Simulation summary

When the reaction CH3* + H* → CH4(g) (recombinative desorption) at the two atoms of the upper terrace's last dimer (Si-CH3 and Ge-H) on rebonded SB step model of otherwise clean Si(001)-(2 × 1) (A = 4.73 nm² per surface cell) is calculated with transition-state theory on r²SCAN+rVV10 (remark: this method missed its lab check on barriers; a structure isn't fully relaxed; the steps were kept buckled, though a level form with spins is lower in some methods), the base-10 logarithm of the barrier-crossing rate constant in s⁻¹ at 400 °C is -4.7, the base-10 logarithm of the barrier-crossing rate constant in s⁻¹ at 600 °C is -0.5, the base-10 logarithm of the barrier-crossing rate constant in s⁻¹ at 800 °C is 2.1 and the base-10 logarithm of the barrier-crossing rate constant in s⁻¹ at 1000 °C is 3.9.
We ran transition-state theory on ωB97M-V//r²SCAN+rVV10 on the reaction H* + H* → H2(g) (recombinative desorption) at neighbouring atoms of two dimers in one row (Si-H and Si-H) on H-covered Si(001)-2×1, with one C atom in the nearest like top site that isn't bonded to the site (2.36 nm² cell) (remark: r2SCAN+rVV10 missed its lab check on barriers) and found that its base-10 logarithm of the barrier-crossing rate constant in s⁻¹ at 400 °C is -7.3, its base-10 logarithm of the barrier-crossing rate constant in s⁻¹ at 600 °C is -2.4, its base-10 logarithm of the barrier-crossing rate constant in s⁻¹ at 800 °C is 0.6 and its base-10 logarithm of the barrier-crossing rate constant in s⁻¹ at 1000 °C is 2.7.
When the reaction O-H* + SiH3(NiPr2) → O-SiH3* + HNiPr2 (first ligand exchange) on (OH + H)/Si(100)-(2×1) at one pair per dimer with all OH along the same edge of the row (in-plane supercell area of 1.18 nm²) is calculated with transition-state theory on r²SCAN+rVV10 (remark: this method missed its lab check on barriers), the base-10 logarithm of the forward reaction rate constant (s⁻¹) from the adsorbed complex at 100 °C is 6.5, the base-10 logarithm of the forward reaction rate constant (s⁻¹) from the adsorbed complex at 200 °C is 7.7, the base-10 logarithm of the forward reaction rate constant (s⁻¹) from the adsorbed complex at 300 °C is 8.4 and the base-10 logarithm of the forward reaction rate constant (s⁻¹) from the adsorbed complex at 400 °C is 9.0.
When the reaction O-H* + SiMe3(NC4H8) → O-SiMe2(NC4H8)* + CH4 (first ligand exchange) on hydroxylated α-cristobalite SiO2(101) with 4.9 single silanols per nm² (A = 1.63 nm² per surface cell) is calculated with transition-state theory on rev-vdW-DF2//r²SCAN+rVV10 (remark: r2SCAN+rVV10 missed its lab check on barriers), the log10 of the surface reaction rate constant in s⁻¹, starting from the adsorbed state, at 100 °C is -12.2, the log10 of the surface reaction rate constant in s⁻¹, starting from the adsorbed state, at 200 °C is -7.2, the log10 of the surface reaction rate constant in s⁻¹, starting from the adsorbed state, at 300 °C is -3.9 and the log10 of the surface reaction rate constant in s⁻¹, starting from the adsorbed state, at 400 °C is -1.6.
When the reaction H* + H* → H2(g) (recombinative desorption) at two top atoms that surface each other across a trough (Ga-H and N-H) on otherwise clean GaN(10-10) (1.32 nm² cell) is calculated with transition-state theory on ωB97M-V//r²SCAN+rVV10 (remark: r2SCAN+rVV10 missed its lab check on barriers), the base-10 logarithm of the barrier-crossing rate constant in s⁻¹ at 700 °C is 5.2, the base-10 logarithm of the barrier-crossing rate constant in s⁻¹ at 900 °C is 6.5 and the base-10 logarithm of the barrier-crossing rate constant in s⁻¹ at 1100 °C is 7.5.
When the ligand transfer F* + Ga(CH3)3 → CH3* + GaF(CH3)2, which hands CH3 to a top Al atom (originally bonded to 3 O and 3 F) on fluorinated α-Al2O3(0001), with 15.3 F per nm² (1.37 nm² cell) is calculated with transition-state theory on rev-vdW-DF2//r²SCAN+rVV10 (remark: r2SCAN+rVV10 missed its lab check on barriers; the products lie above the transition state), the log10 of the surface reaction rate constant in s⁻¹ at 150 °C, from the adsorbed state is -6.4, the log10 of the surface reaction rate constant in s⁻¹ at 250 °C, from the adsorbed state is -2.8 and the log10 of the surface reaction rate constant in s⁻¹ at 350 °C, from the adsorbed state is -0.3.
When the ligand transfer F* + AlH(CH3)2 → H* + AlF(CH3)2, which hands H to a top Hf atom (originally bonded to 5 F and 3 O) on surface-fluorinated monoclinic HfO2(-111) (F coverage: 18.3 atoms/nm²) (surface area of 1.31 nm² per cell) is calculated with transition-state theory on ωB97M-V//r²SCAN+rVV10 (remark: r2SCAN+rVV10 missed its lab check on barriers; a lower path may exist; other bonds change too; the products lie above the transition state; the starting site has a lower form; the surface is metastable, as it has a lower form), the log10 of the surface reaction rate constant in s⁻¹ at 150 °C, from the adsorbed state is 0.2, the log10 of the surface reaction rate constant in s⁻¹ at 250 °C, from the adsorbed state is 2.6 and the log10 of the surface reaction rate constant in s⁻¹ at 350 °C, from the adsorbed state is 4.2.
We ran transition-state theory on HSE06-D3(BJ)//r²SCAN+rVV10 on the etch step HCl(g) → Cl (on 1 Si) + H (on 1 N) (HCl splitting its H-Cl bond, starting over Si and N) on bare β-Si3N4(10-10) (1.32 nm² cell) (remark: not checked against measurements; a barrierless path may exist) and found that its log10 k (k in s⁻¹, reaction from the adsorbed state, 25 °C) is 10.3, its log10 k (k in s⁻¹, reaction from the adsorbed state, 250 °C) is 11.2 and its log10 k (k in s⁻¹, reaction from the adsorbed state, 600 °C) is 11.7.